Computed values

HfZr4Zn (space group P4/mmm) was studied in r²SCAN+SOC, where its V/N equals 21.6 Å3/atom.